Calculated properties

compound  space group  system  experimental value  method  remark  result
Ba2CdTe3  Pnma  -  -  a search for surface states (r2SCAN+rVV10)  may differ on a face or cut of like energy  theoretical reach of empty surface states into the gap 0.00 eV; theoretical reach of filled surface states into the gap 0.10 eV; theoretical part of the gap that surface states fill 0.10 eV
K3BiO4  P-1  -  -  DFT-r2SCAN  -  formation energy -1.43 eV per atom
ZrCo2Si2  I4/mmm  -  -  DFT-r2SCAN  -  formation energy -0.74 eV per atom
MgHgS2  I-42d  -  -  r2SCAN+rVV10  -  theoretical band gap 1.69 eV
tetragonal Hf2In4Ga (110) surface  P4/mbm  -  -  DFT-r2SCAN  -  surface energy 1.19 J/m²
tetragonal Ba3In2O5Cl2  I4/mmm  -  -  derived from a search for surface states (r2SCAN)  -  share of the crystal's semilocal gap that the face keeps 100 %
orthorhombic Er2Co2Sn  Cmmm  -  -  DFT-r2SCAN  4f moments left out  largest atomic moment 1.57 μB; magnetisation 0.00 T; size of the spin polarisation at Fermi level 0.00 %; lead of parallel spins over the best other order -47 meV per magnetic atom
monoclinic K2Mo3O10 (100) surface  C2/c  -  -  DFT-r2SCAN  -  surface energy 0.21 J/m²
tetragonal In2AlSb3 (116) surface  I-4m2  -  -  band alignment in G0W0 (on r2SCAN's bands)  -  ionisation energy by G0W0 5.35 eV; electron affinity by G0W0 at the most stable face 4.39 eV
triclinic Bi8TaSb7O32  P-1  -  -  DFT-r2SCAN  -  magnetic moment 0.00 μB per atom
HgCdTe2  P-4m2  -  -  r2SCANh  -  theoretical least direct gap 0.75 eV; theoretical band gap with spin-orbit coupling 0.48 eV; density 6.73 g/cm³; energy above competing phases 5 meV/atom
orthorhombic HfFe6Ga6  Immm  -  -  DFT-r2SCAN  -  theoretical band gap 0.00 eV
hexagonal Zr2IrAl3 (21-30) surface  P6_3/mmc  -  -  DFT-r2SCAN  -  surface energy 1.88 J/m²
orthorhombic Nb12InSn3 (122) surface  Pmmm  -  -  DFT-r2SCAN  -  work function 3.99 eV
Ag2ZnGeTe4  I-4  -  -  HSE06 with spin-orbit coupling where it matters, at 300 K  -  density-of-states mass of the holes in HSE06 0.32 mₑ
orthorhombic HfZr7 (010) surface  Immm  -  -  DFT-r2SCAN  -  adsorption energy of whole H2O in r2SCAN -0.92 eV
cubic Cu4InSn  F-43m  spin-unpolarized  -  DFT-r2SCAN  -  formation energy 0.04 eV per atom
rhombohedral LaCr8Ti7F48  R-3  -  -  r2SCAN+U  -  formation energy -3.40 eV per atom
TaSe4  C2/c  -  -  r2SCAN+rVV10  -  shear modulus 17 GPa; Young's modulus 43 GPa
cubic Sr16Ge15RuO48  Fm-3m  -  -  r2SCANh  -  volume 11.0 Å³ per atom
cubic W3Re  Fm-3m  -  -  DFT-r2SCAN  -  formation energy 0.03 eV per atom
hexagonal Nb36N37  P-6m2  spin-unpolarized  -  DFT-r2SCAN  -  theoretical band gap 0.00 eV
tetragonal HoCr4Al8 (100) surface  I4/mmm  -  -  RPBE  on the Al side of (100), next to Al and Cr  energy of H2's fragments side by side in RPBE -1.00 eV
cubic CaPt3 (111) surface  Pm-3m  -  -  DFT-r2SCAN  -  surface energy 1.23 J/m²
tetragonal SrAu2Ge2  I4/mmm  -  density 9.89 g/cm³ (ThCr2Si2 type, X-ray density, X-ray diffraction)  DFT (LDA)  -  density 10.24 g/cm³; energy above competing phases 9 meV/atom; states at Fermi level 0.31 per eV per atom
Pd4Au3Zn  P4/mmm  -  -  DFT-r2SCAN  -  magnetic moment 0.00 μB per atom
triclinic LaBN2 (1-10) surface  P-1  -  -  r2SCAN+rVV10  about 0.4 eV less on a face of like energy  semilocal electron affinity 1.89 eV; semilocal ionisation energy 4.30 eV
Cu2B2Se3S  C2  -  -  DFT-r2SCAN  -  shear modulus 57 GPa; Young's modulus 144 GPa
monoclinic YAuTe2  Cm  -  -  r2SCAN+rVV10  -  density 7.53 g/cm³; energy above competing phases 43 meV/atom; cohesive energy 4.32 eV/atom
rhombohedral Mg5In  R32  -  -  DFT-r2SCAN  -  volume 22.5 Å³ per atom
monoclinic LaV3O9  P2_1/m  Ba(La)  -  the study of a defect in DD-RSH-CAM (with r2SCAN's lattice and size correction)  -  defect's donor level by DD-RSH-CAM, below the conduction-band bottom 3.97 eV; defect's acceptor level by DD-RSH-CAM, above the valence-band top 2.11 eV; defect's deepest level by DD-RSH-CAM, from the nearer band edge 2.11 eV
monoclinic KNaZnP2O7  P2_1/c  -  -  DFT-r2SCAN  -  formation energy -2.37 eV per atom